Calculated properties

monoclinic Ba4Pt2Bi5 [#10]
functional: r²SCAN+rVV10
small-sphere absorption in water over the 400–700 nm range: 16 μm²/μm³
small-sphere absorption in water over the 700–1350 nm range: 5.3 μm²/μm³

orthorhombic YCoAl4 [#63]
functional: r2SCAN
small-sphere absorption in water over the 400–700 nm range: 13 μm²/μm³
small-sphere absorption in water over the 700–1350 nm range: 4.9 μm²/μm³

tetragonal ScW4Mo5 [#123]
functional: r2SCAN
small-sphere absorption in water over the 400–700 nm range: 11 μm²/μm³
small-sphere absorption in water over the 700–1350 nm range: 3.4 μm²/μm³

tetragonal EuCu2Si2 [#139]
functional: r2SCAN
small-sphere absorption in water over the 400–700 nm range: 20 μm²/μm³
small-sphere absorption in water over the 700–1350 nm range: 8.4 μm²/μm³

rhombohedral Y4Rh9Ga5 [#166]
functional: r2SCAN
small-sphere absorption in water over the 400–700 nm range: 19 μm²/μm³
small-sphere absorption in water over the 700–1350 nm range: 4.1 μm²/μm³

orthorhombic VMn3Rh4 [#47]
functional: r2SCAN
small-sphere absorption in water over the 400–700 nm range: 13 μm²/μm³
small-sphere absorption in water over the 700–1350 nm range: 3.3 μm²/μm³

cubic RhIr3 [#221]
functional: r2SCAN
small-sphere absorption in water over the 400–700 nm range: 6.5 μm²/μm³
small-sphere absorption in water over the 700–1350 nm range: 1.8 μm²/μm³

tetragonal TiSiTe [#129]
functional: r²SCAN+rVV10
small-sphere absorption in water over the 400–700 nm range: 11 μm²/μm³
small-sphere absorption in water over the 700–1350 nm range: 5.3 μm²/μm³